| compound | space group | system | theory | remark | result | measured |
|---|---|---|---|---|---|---|
| β-tellurium dioxide | Pbca, orthorhombic | +1.6% [001] uniaxial strain | r2SCAN+D3(BJ) | - | electron effective mass m* 0.55 m0 | - |
| Ir1 O4 Rb4 | C2/m, monoclinic | - | PBEsol | - | heat of formation -1.22 eV atom⁻¹ | - |
| 6H-silicon carbide | - | [1-100]–[11-20] shear strain: +2.25% | PBEsol | - | optical absorption threshold at 10 per micron 4.435 eV; reflectivity at 589 nm 22.97 %; optical constant n at 589 nm 2.841; k at 589 nm 0.000; optical constant n at 193 nm 3.848; k at 193 nm 1.990 | unstrained SiC (α, 6H, P63mc): refractive index 2.67 |
| ruthenium tetroxide | C2/c, monoclinic | external pressure of 6 GPa | GW (G₀W₀@r2SCAN) | - | calculated VBM–CBM gap 3.96 eV | - |
| Mn1 Nb8 | I4/mmm, tetragonal | - | HSE12s | - | calculated VBM–CBM gap 0.00 eV | - |
| Mn2FeCoNi2 | P3m1 | - | PBEsol+DMFT | - | largest screened d-shell local moment in the paramagnetic phase 3.471 μB; maximum short-time (τ = 0) d-shell moment 3.642 μB | - |
| Mg4CuGa | I422 | +2.4% biaxial strain in the (110) plane | r²SCAN | doubtful | elastic strain energy 7.173 meV/atom | - |
| Hf2 La2 O9 Si1 | C2/m, monoclinic | - | PBEsol | - | electron effective mass m* 1.12 m0 | - |
| Ni5 Pd1 | P-62m, hexagonal | - | r²SCAN | - | transverse acoustic velocity v_T in polycrystalline form 2.728 km s⁻¹; Debye temperature from elastic wave velocities 405.3 K | - |
| h-boron nitride | P63/mmc, hexagonal | biaxially strained by -3% in the (0001) plane | r2SCAN+rVV10 | - | unit cell dimension a 2.426 angstrom; lattice parameter c 6.487 angstrom; calculated density 2.492 g/cc; mean nearest-neighbour (NN) spacing 1.401 angstrom; shortest bond length from B to its first coordination sphere 1.401 angstrom; distance from B to its farthest first-shell neighbor 1.401 angstrom | unstrained BN (hexagonal, P63/mmc): a = 2.51, c = 6.69 Å (293 K), density 2.2 g/cm³ |
| Ag1 As2 Na5 | R-3m, rhombohedral | - | HSE06 | - | calculated minimum direct energy gap 1.145 eV; directional harmonic mean hole mass ⟨1/m_h*⟩⁻¹ 0.500 m0 | - |
| Mg3 Se3 Te1 Zn1 | Pmm2, orthorhombic | lattice fixed to that of Cd3ZnSe3Te | PBEsol | - | VRH shear modulus G 17.27 GPa; E_Hill 45.07 GPa; Poisson's ratio (Hill) 0.305; longitudinal sound speed in the polycrystalline material 4.072 km s⁻¹; transverse acoustic velocity v_T in polycrystalline form 2.157 km s⁻¹ | - |